Computed values

formula & symmetry & system & method & lattice thermal conductivity within one 100 nm grain (a) [W/(m K)] & lattice thermal conductivity within one 100 nm grain (b) [W/(m K)] & lattice thermal conductivity within one 100 nm grain (c) [W/(m K)] \\
\hline
NaBaZrF7 & No. 62 & T = 300 K & r²SCAN & 1.1 & 1.6 & 0.87 \\